DFT results

SCAN run on hcp scandium (P6_3/mmc) finished: density of electronic states g(E) within roughly 0.2 eV on either side of the Fermi level = 1.840 states/eV per atom, average Fermi velocity = 2.463 10⁵ m/s